Simulation summary

## amorphous InGaZnO4 (a-InGaZnO4), In atom (neighbours O at 2.10, 2.15, 2.17, 2.25, 2.27 and 2.54 Å; nearest metal Ga at 3.00 Å; 3.88 Å from the defect) at an O vacancy holding one H (charge 0; as H on metal; the missing O was bonded to 1 In, 1 Ga and 1 Zn; nearest metals Ga at 1.8 Å, Zn at 2.1 Å, In at 2.5 Å, Zn at 2.7 Å and Zn at 3.2 Å)
HSE06 on r²SCAN geometries results
remark: not checked against measurements; a learned potential made the glass; it may ionize in a larger cell; this method's Ga and In couplings were 30 to 70% too small in two measured radicals; the isotropic part lacks core polarization; this form is never the stable one in HSE06
isotropic ¹¹⁵In hyperfine coupling: 174 MHz
principal ¹¹⁵In hyperfine value (smallest in size): 169 MHz
principal ¹¹⁵In hyperfine value (middle in size): 170 MHz
principal ¹¹⁵In hyperfine value (largest in size): 182 MHz